Compound  Space group  Method  Remark  Energy of mixing ΔE_mix (reference states: AlAs and AlP, both in space group P63mc) [meV atom⁻¹]
Al2AsP  Pmc21  GFN1-xTB (tight binding)  -  -28.97
ordered AlAs0.25P0.75  P6_3mc  LDA  doubtful: it includes the strain energy of another functional's geometry  2.748